Task: estimate the DFT (PBEsol) result for In4As2NP (Cm, #8) (+2% uniaxial deformation along [001]) (remark: without LO-TO splitting).
Answer: highest zone-center phonon frequency 444 cm-1

Q: What does r2SCAN meta-GGA give for Heusler Co2FeSi (+1.5% equibiaxial strain in (001)) (remark: without LO-TO splitting)?
A: The highest zone-center phonon frequency is 325 cm-1.